Task: estimate the HSE result for a complex of a Ga-on-Sb antisite defect and a Ga-on-Sb antisite defect in cubic GaSb (remark: Ga_Sb(-1) may not be converged).
Answer: association energy (Ga_{Sb}¹⁻ + Ga_{Sb}¹⁻ -> (Ga_{Sb}-Ga_{Sb})²⁻, positive = bound) 0.17 eV and association energy (Ga_{Sb}²⁻ + Ga_{Sb}¹⁻ -> (Ga_{Sb}-Ga_{Sb})³⁻, positive = bound) -0.24 eV

Task: estimate the r2SCAN+rVV10 with HSE06 band edges result for interstitial Cd in Cd2ZnTe3 (Cc) (remark: further charges may be stable).
Answer: E_ZPL (hole capture, initial charge +1) 1.33 eV, dFC (hole capture, initial charge state +1) 0.39 eV, luminescence peak if a centre of charge +1 captures a hole radiatively 0.95 eV and PL FWHM (300 K, hole capture, initial charge +1) 0.34 eV

Task: estimate the r2SCAN with HSE06 band edges result for S at the F position in orthorhombic Ba3HfF10 (Cmcm, no. 63) (Wyckoff position 8g (0.16, 0.6, 0.25)) (remark: further charges may be stable).
Answer: number of unpaired electrons (q = +3) 0.00, number of unpaired electrons (q = +2) 1, number of unpaired electrons (q = +1) 0.00, number of unpaired electrons (q = 0) 1 and number of unpaired electrons (q = -1) 0.00

Task: estimate the HSE result for I at the S position in molybdenite (MoS2) (P63/mmc, no. 194).
Answer: PL FWHM (300 K, hole capture, initial charge 0) 0.18 eV